Calculated properties

| crystal | symmetry | system | method | result |
|---|---|---|---|---|
| monoclinic WAsI | Pm | ε_biax = -4.5% in the (001) plane | vdW-DF-C09 | DOS near EF (about ±0.4 eV) 0.506 states/eV per atom; strain-induced change in total energy 55.96 meV atom⁻¹; average in-plane stress (tensile positive) -9.396 GPa |
| orthorhombic Ti3VSi8 | Amm2 | -2.4% biaxial (001) strain at constant perpendicular cell length | SCAN | DOS near EF (about ±0.4 eV) 0.319 states/eV per atom |